Computed values

Ca2 In1 Pd1 (space group P4/mmm) by r2SCAN-L (remark: doubtful) → mean carrier speed at the Fermi energy 6.972 10⁵ m/s
Ca2 Pd1 (space group I4/mmm) by r2SCAN meta-GGA → mean carrier speed at the Fermi energy 5.205 10⁵ m/s, Drude ħω_p (rms average over x, y and z) 4.157 eV, basal-plane Drude plasma energy ħω_p 3.942 eV, free-carrier plasma energy in the c direction 4.557 eV, (ρλ)_avg over directions 19.16 10⁻¹⁶ Ω m², basal-plane ρλ 20.50 10⁻¹⁶ Ω m²
Au1 Ba2 Cu1 (space group Fm3̄m) by LDA (VWN) (remark: doubtful) → mean carrier speed at the Fermi energy 4.620 10⁵ m/s
Ga1 Re3 (space group Fm3̄m), constrained to the Mn₃Ga lattice by HISS (remark: doubtful) → mean carrier speed at the Fermi energy 2.962 10⁵ m/s
Ag1 Sn2 (space group R3̄m) by r2SCAN+rVV10 (remark: doubtful) → mean carrier speed at the Fermi energy 10.31 10⁵ m/s
TiIr (space group Pm-3m) by r2SCAN meta-GGA (remark: doubtful) → mean carrier speed at the Fermi energy 3.016 10⁵ m/s
NbRhAl2 (space group P4/mmm) by rev-vdW-DF2 (remark: doubtful) → mean carrier speed at the Fermi energy 4.841 10⁵ m/s
Al2 La1 Mg1 (space group P4/mmm) by DFT-LDA (remark: doubtful) → mean carrier speed at the Fermi energy 4.968 10⁵ m/s